| compound | symmetry | system | method | result |
|---|---|---|---|---|
| CuAl2-type In2Cu | I4/mcm | +3% shear, axes [001] and [100] | DFT (r2SCAN) | D(E) averaged from about 0.2 eV below to about 0.2 eV above E_F 0.359 states/eV per atom; strain-induced change in total energy 0.860 meV atom⁻¹; σ_shear 0.604 GPa |
| tetragonal BaSrCu2 | P4/mmm | - | DFT (r2SCAN) | ρ_calc 5.184 g/cm3; avg. NN distance r_NN 3.273 angstrom; a-axis length 3.848 angstrom; cell length c 7.614 angstrom; mean Cu-site bond distance (CN = 14) 3.543 angstrom |
| tetragonal CaMg2Pt3 | P4/mmm | - | HSE12 | softest optical mode frequency at q = 0 (negative if unstable) 61.80 cm-1 |
| rhombohedral Al5N2P2Sb | R3m | uniaxial strain ∥ [11-20]: +2.25% | PET-OMat-S (machine-learned potential) | volume per atom 18 Å³ per atom |